Crystal; Symmetry; Case; Functional; Remark; Result
Al2 Ga1 In3 N6; Cm; -; PET-OMAD-S (machine-learned potential); -; energy of formation -0.5 eV/atom
ordered ZrS1.5Te0.5; P3m1; neutral Zr vacancy (3-fold site), 24-atom simulation cell; PBE+D3(BJ); -; mean outward shift of the defect site's first shell of neighbours -0.131 Å
Co1 Fe2 Ni3 Pt2; C2/m; -; MACE-MPA-0 (machine-learned potential); -; volume 13 Å³/atom
C5 Hf6; C2/m; -; DFT (PBE); -; lowest optical phonon at the zone centre (negative if imaginary) 131.7 cm⁻¹
N5 Nb1 Ti4; Immm; -; PET-OMat-S (machine-learned potential); -; lowest optical phonon at the zone centre (negative if imaginary) 129.6 cm⁻¹
MgZn4Te5; R3m; -; PET-OMAD-S (machine-learned potential); without LO-TO splitting; top optical phonon 284 cm-1
Ir1 Ni2 Pt1 Si4; Pm; -; MACE-MPA-0 (machine-learned potential); -; bulk modulus 177 GPa
O3 Pr2; P-3m1; -; WC; -; "density of states within about 0.2 eV of the Fermi level 1.865 states/eV per atom; spin polarisation near the Fermi level 100 %; largest spin moment on one atom 1.908 μB"
Ni; Fm-3m; (001)-oriented surface, 15.8 Å thick; DFT (PBE); -; "density of states at the Fermi level 1.748 states/eV per atom; spin polarisation near the Fermi level -81.31 %; largest spin moment on one atom 0.771 μB"
face-centered cubic Au; -; (111)-oriented surface, 11.8 Å thick; DFT (PBEsol); -; "mean distance to the nearest neighbour 2.889 Å; distance between the film's outermost nuclei 9.433 Å; shortest distance between two atoms 2.881 Å"
Ge2 Hf2 Ni1 Pt1; R3m; -; SevenNet-0 (machine-learned potential); -; energy of formation -0.8 eV/atom
Cd4 Hg3 Se8 Zn1; Cm; -; DFT (r2SCAN); doubtful: it includes the strain energy of another functional's geometry; energy of mixing from CdHgSe2 and CdZnSe2 in the Pmn21 structure 3.407 meV/atom